Simulation summary

GaZn₈Ag₁₂Pd₁₂Sr₁₂ (space group Pm-3m, no. 221), hydrogen interstitial defect by r2SCAN -> binding energy of one added H atom 1.06 eV, volume that one added H atom takes up -2.5 Å³, change of the cell's net moment with one H atom added 0.00 μB
Pb12O17 (space group P-1) by r2SCAN -> formation energy -1.10 eV per atom
ZnCu₄Th (space group F-43m, no. 216) by LDA -> volume 14.6 Å³ per atom
Fe10Pt17Al3 (space group P2/m) by r2SCAN -> bulk modulus 217 GPa
Fe₂Ni₁₁O₁₄ (-114) (space group P-1, no. 2) by r²SCAN+U -> surface energy 1.07 J/m²
Ni(HCO₂)₂·2H₂O (space group P2₁/c, no. 14), neutral vacant oxygen site, at the O-rich extreme by r²SCAN+U -> formation energy 3.78 eV
Ir₂ZnS₄ (space group C2/m, no. 12) by r2SCAN -> volume 17.3 Å³ per atom
SnNa₂GeP₂ (space group Pmc2₁, no. 26) by HSE06 -> computed band gap 1.07 eV